Computed values

TiAuIn [F4̄3m, #216], (100) surface, top layer a half-occupied layer of Au, then TiIn / r2SCAN meta-GGA / outward relaxation of surface Au atoms relative to the slab center: -0.31 Å
Ho3GaS6 [Cmc21], (010) surface, ending in 2 S over S / r2SCAN meta-GGA / outward relaxation of surface S atoms relative to the slab center: 0.23 Å
FeSbO2F2 [C2/c], (110) surface, ending in half a plane of F over half a plane of Fe, F, half a plane of F and SbO / r2SCAN+U / outward relaxation of surface F atoms relative to the slab center: 0.27 Å
rock-salt DySe, (110) surface, top layer DySe, then DySe / r2SCAN meta-GGA / outward relaxation of surface Dy atoms relative to the slab center: -0.23 Å / outward relaxation of surface Se atoms relative to the slab center: 0.12 Å